[DD-PBE0 on HSE06 geometries] wurtzite GaN, Na_Ga center, charge -1, spin 1/2, about Cs symmetry, nucleus: Ga with 4 N at 1.93 to 1.95 Å, 1.95 Å from the atom with the most spin: ⁶⁹Ga nuclear quadrupole coupling eQV_zz/h = 16.3 MHz, Voronoi atomic spin population ρ = -0.004 electrons